Simulation summary

TiMo2N2 (space group R-3m); Meep, on r2SCAN; WGP extinction ratio at 365 nm: 40.6 dB; wire-grid polarizer transmittance at 365 nm: 63 %
tungsten osmium nitride (W2OsN) (space group P-6m2, no. 187); Meep, on r2SCAN; WGP extinction ratio at 365 nm: 38.9 dB; wire-grid polarizer transmittance at 365 nm: 65 %
Ag6PbSnGe6Si2P12 (space group Cm); Meep, on r2SCAN with the gap of HSE06 (remark: a lower bound); WGP extinction ratio at 365 nm: 67.6 dB
TaAsP (space group C2/m, no. 12); Meep, on r2SCAN; WGP extinction ratio at 365 nm: 61.8 dB; wire-grid polarizer transmittance at 365 nm: 58 %
hafnium zirconium oxide (HfZrO) (space group Cmmm, no. 65); Meep, on r2SCAN; WGP extinction ratio at 365 nm: 29.0 dB; wire-grid polarizer transmittance at 365 nm: 65 %
half-Heusler ZrPtSn, gap: HSE06, wavelength: 365, period: 100, width: 30, height: 150; Meep, on PBEsol with the gap of HSE06; WGP extinction ratio at 365 nm: 46.0 dB; wire-grid polarizer transmittance at 365 nm: 61 %
CuCr5S8 (space group F-43m); Meep, on r2SCAN; WGP extinction ratio at 365 nm: 21.0 dB; wire-grid polarizer transmittance at 365 nm: 68 %
Sc3Os4In intermetallic (space group Im-3m, no. 229); Meep, on r2SCAN; WGP extinction ratio at 365 nm: 43.5 dB; wire-grid polarizer transmittance at 365 nm: 62 %
tantalum nitride (Ta3N) (space group R-3c, no. 167); Meep, on r2SCAN; WGP extinction ratio at 365 nm: 33.9 dB; wire-grid polarizer transmittance at 365 nm: 65 %
yttrium carbide (Y4C5) (space group Pbam, no. 55); Meep, on r2SCAN; WGP extinction ratio at 365 nm: 12.7 dB; wire-grid polarizer transmittance at 365 nm: 68 %
copper palladium oxide (CuPd3O4) (space group Cmmm, no. 65); Meep, on r2SCAN+U; WGP extinction ratio at 365 nm: 19.0 dB; wire-grid polarizer transmittance at 365 nm: 66 %
niobium rhenium nitride (NbRe4N3) (space group P-6m2, no. 187); Meep, on r2SCAN; WGP extinction ratio at 365 nm: 49.2 dB; wire-grid polarizer transmittance at 365 nm: 59 %